Computed values

compound & space group & system & method & remark & result \\
\hline
*RuO$_2$ → *RuO + *O on Ru(0001) predosed with iodine to 5.9 atoms nm⁻² & - & supercell area of 1.02 nm² & optB88-vdW//rev-vdW-DF2 & this method puts whole depositions too far uphill & energy of reaction with all species adsorbed separately -0.56 eV \\
gas-phase dissociative ionization e⁻ + SnMe3(SiMe3) → SnMe2(SiMe3) + CH3⁺ + 2 e⁻ & - & - & PBE0-D3(BJ)//ωB97X-D3(BJ) & not checked against measurements & thermodynamic threshold energy at 0 K 12.78 eV \\
substrate-free ZrO$_2$ film 6 cation layers thick, cut parallel to the (100) plane of the cubic Fm-3m crystal & - & adsorbate-free, no symmetry breaking allowed & r2SCAN+rVV10 & not checked against measurements; keeps its phase only while its symmetry is held & surface stress component parallel to the 5.08 Å lattice vector (positive = tensile) -6.76 N/m; surface stress perpendicular to the 5.08 Å cell edge (tensile positive) -1.17 N/m; absolute off-diagonal component of the surface stress tensor, with one axis along the 5.08 Å cell edge 0.00 N/m \\
monoclinic HfO$_2$ & P2$_1$/c & rhenium-on-hafnium substitution, μ$_{tot}$(q = -2) = 3 μB, μ$_{tot}$(q = -3) = 2 μB, q = -3 in a metastable atomic configuration & r2SCAN & one charge is never the lowest (negative U); the spin is unsure; one charge would lose its carrier to a band; from an extrapolated curve; such values missed their lab check & lattice relaxation energy in charge state -3, starting from the relaxed structure of charge state -2 0.73 eV; mean number of phonons emitted (Huang–Rhys factor) on relaxing in charge state -3 from the charge -2 geometry 28 \\
CoSi$_2$ & Fm-3m & rhodium interstitial defect & LAK + defect scattering theory & not checked against measurements & residual resistivity per atomic percent in the dilute limit 5.83 μΩ cm per at.% \\
SiCl$_2$ on a NiSi(010) surface terminated by both Ni and Si atoms (indexed with b < a < c) & - & - & r2SCAN+rVV10//rev-vdW-DF2 & the same calculation in rev-vdW-DF2 missed its lab check on binding energies & Gibbs adsorption energy within the harmonic approximation at 200 °C and 10 Pa -1.85 eV; Gibbs adsorption energy within the harmonic approximation at 300 °C and 10 Pa -1.58 eV; Gibbs adsorption energy within the harmonic approximation at 400 °C and 10 Pa -1.32 eV \\
reaction [Au(H$_2$O)$_4$]³⁺ + SO$_4$²⁻ ⇌ [Au(SO$_4$)(H$_2$O)$_3$]⁺ + H$_2$O in aqueous solution & - & ligand, in any protonation state: sulfate & ωB97M-V/SMD//B3LYP-D4 with 12 explicit outer waters & this method missed its lab check; the method's mean absolute error on like measurements is 1.8 log units & base-10 logarithm of the binding constant K at 25 °C 8.0; standard Gibbs free energy of reaction at 25 °C -45.9 kJ/mol \\
Zr$_3$Al & Pm-3m & native aluminum interstitial & RPBE + dilute-defect thermodynamics & not checked against measurements; a host atom left its site as it relaxed & low-temperature effective formation energy at exact stoichiometry 3.71 eV \\
Si substituting for Cu at the (112)[1-10] symmetric tilt grain boundary in θ-CuAl2 & - & one solute atom per 0.83 nm² & r2SCAN & not checked against measurements; the fracture surfaces are metastable & Rice-Wang change in work of separation per solute atom, solute left in its as-cleaved position (negative if embrittling) -0.44 eV; ΔW$_{sep}$ (solute at its as-cleaved surface site) -0.09 J/m2; solute segregation energy to the free surface of CuAl$_2$, substitutional bulk reference, no migration to another surface site after cleavage (negative favours segregation) -0.24 eV \\
pair of neutral S and Ga atoms in vacuum & - & lowest electronic state found, relative to the separated-atom limit & scalar-relativistic MP2 & not checked against measurements & two-body interaction energy at 1.1 Å separation 45.20 eV; two-body interaction energy at 1.2 Å separation 28.34 eV; two-body interaction energy at 1.3 Å separation 16.81 eV; two-body interaction energy at 1.4 Å separation 8.991 eV; two-body interaction energy at 1.5 Å separation 3.799 eV; two-body interaction energy at 1.6 Å separation 0.454 eV \\
amorphous SiOCN with 11% H (modelled as Si40O40N18C10H14) & - & reaction Si-C + H2O → Si-OH + H-C of one molecule with one Si-C bond, at one 1.88 Å bond picked as typical, with the attacked Si bonded to 2 O, 1 N and 1 C, and the leaving C to 2 H and 2 Si at angles of 106°, 106° and 129° to the bond & rev-vdW-DF2 on r2SCAN+rVV10 geometries & barely checked against measurements; the glass is a bond-switching model; probably about 0.2 eV too low, to judge by coupled cluster on molecules & energy of the transition state with respect to the separated reactants (free molecule and glass) 1.72 eV; barrier to reaction from the molecule's energetically most favourable state beside the bond 2.05 eV \\
hydrogen-passivated silicon (001) surface with 2×1 periodicity & - & reaction SiCl4(g) + H* → SiCl3* + HCl(g) (exchange with a surface group; the two bonds swap partners) at a surface Ge atom next to Ge, 2.36 nm² supercell & r2SCAN+rVV10 & - & formed Si-Ge bond length in the final state (FS) 2.37 angstrom \\
surface reaction BI_ads + H_ads → HI_ads + B_ads on Cu(111) & - & - & optB88-vdW//rev-vdW-DF2 & not checked against measurements & energy of reaction with all species adsorbed separately 1.89 eV \\
gas-phase ion-pair formation e⁻ + n-C4H10 → nBu⁺ (rearranged) + H⁻ + e⁻ & - & parent molecule: butane & ωB97M-V//ωB97X-D3(BJ) & not checked against measurements & thermodynamic threshold energy at 0 K 10.46 eV \\
gaseous CF2=CFCH=CH2 & - & name: 1,1,2-trifluoro-1,3-butadiene & binary-encounter-Bethe (BEB) theory on Hartree-Fock orbitals with an ωB97M-V threshold & not checked against measurements & electron-impact ionization rate constant (Maxwellian EEDF, T$_e$ = 2 eV) 2.1e-16 m³/s; electron-impact ionization rate constant (Maxwellian EEDF, T$_e$ = 3 eV) 1.5e-15 m³/s; electron-impact ionization rate constant (Maxwellian EEDF, T$_e$ = 5 eV) 9.4e-15 m³/s; electron-impact ionization rate constant (Maxwellian EEDF, T$_e$ = 10 eV) 5.3e-14 m³/s \\
gaseous Ru(EtCp)Me(CO) & - & name: carbonyl(ethylcyclopentadienyl)(methyl)ruthenium & binary-encounter-Bethe (BEB) theory on Hartree-Fock orbitals with an ωB97M-V threshold & not checked against measurements; Hartree-Fock's electronic state may differ from DFT's & total electron ionization cross section at 8 eV 0.119 Å²; total electron ionization cross section at 10 eV 0.676 Å²; total electron ionization cross section at 12 eV 1.82 Å²; total electron ionization cross section at 15 eV 4.09 Å²; total electron ionization cross section at 20 eV 9.37 Å²; total electron ionization cross section at 30 eV 17.6 Å² \\
gas-phase reaction CoCl2(tmeda) + H2 → CoHCl(tmeda) + HCl & - & tmeda: tetramethylethylenediamine & ωB97M-V//PBE0-D3(BJ) & not checked against measurements & ΔrH(298 K) 166.8 kJ/mol; Gibbs free energy of reaction at 298 K and 1 bar 156 kJ/mol; Gibbs free energy of reaction at 500 K and 1 bar 148 kJ/mol; Gibbs free energy of reaction at 700 K and 1 bar 141 kJ/mol \\
amorphous phase of InGaZnO$_4$ (270 K/ps quench) & - & Ga atom (bonded to 5 O; 3.08 Å from the defect) at interstitial H (charge -1; as H on metal; nearest metals Ga at 1.6 Å, Zn at 2.5 Å, Zn at 2.8 Å, Ga at 3.1 Å and Ga at 3.2 Å) & LAK on r2SCAN geometries & such values missed their lab check; a learned potential made the glass; usually not the lowest form at this charge & ⁷¹Ga quadrupolar coupling constant C_Q -9.4 MHz \\
gaseous ZnCl(OEt) & - & name: chloro(ethoxo)zinc & binary-encounter-Bethe (BEB) theory on Hartree-Fock orbitals with an ωB97M-V threshold & not checked against measurements & maximum total electron-impact ionization cross section 12.2 Å²; energy of the electron-impact ionisation cross-section maximum 82 eV \\
encounter complex in the gas-phase formation of Mo(OSiH$_2$OSiH$_2$OH)(OH)F$_4$ from MoOF$_4$ and HOSiH$_2$OSiH$_2$OH & - & singlet; second reactant: a molecular model of a pair of neighbouring silanols; surface modeled: silica & PW6B95-D3(BJ)//ωB97X-D3(BJ) & not checked against measurements & H − H(separated reactants) at 298 K -76.9 kJ/mol \\
gas-phase dissociative ionization e⁻ + ZnMe2(NMe3) → ZnMe2 + NMe3⁺ + 2 e⁻ & - & - & B2GP-PLYP-D3(BJ)//ωB97X-D3(BJ) & not checked against measurements & thermodynamic threshold energy at 0 K 8.12 eV \\
hydroxylated α-cristobalite SiO$_2$(101) (single silanols, 4.9 OH/nm²) & - & band of the N-C stretch of CH2 bonded to C and N (mixed with the N-C stretch of CH3 bonded to N; skeletal bend at Hf bonded to three N and two O; the higher in wavenumber of 2 such; one mode per cell) at the reacting site after the step O-H* + Hf(NEtMe)4 → O-Hf(NEtMe)3* + HNEtMe, 1.6 nm² surface cell & rev-vdW-DF2 & not checked against measurements; the product may have lower forms & infrared band strength per cell for out-of-plane polarisation 18 km/mol \\
pair of neutral Be and Hg atoms in vacuum & - & lowest electronic state found, relative to the separated-atom limit & scalar-relativistic ωB97M-V & not checked against measurements & two-body interaction energy at 0.45 Å separation 722.6 eV; two-body interaction energy at 0.5 Å separation 534.1 eV; two-body interaction energy at 0.6 Å separation 310.6 eV; two-body interaction energy at 0.7 Å separation 190.5 eV; two-body interaction energy at 0.8 Å separation 118.3 eV; two-body interaction energy at 0.9 Å separation 74.30 eV \\
Hg3NbF6 & P-31m & r2SCAN structure & PBEsol + Boltzmann transport with a constant mean free path & not checked against measurements; without dispersion, so weakly bound layers or chains may lie too far apart & orbital MR (B ⊥ I, Bλ = 100 T nm, three-axis average) 0.80 %; orbital MR (B ⊥ I, Bλ = 1000 T nm, three-axis average) 25 %; orbital Δρ$_∥$/ρ$_0$ averaged over three axes at Bℓ = 100 T·nm 0.10 %; orbital Δρ$_∥$/ρ$_0$ averaged over three axes at Bℓ = 1000 T·nm 3.1 % \\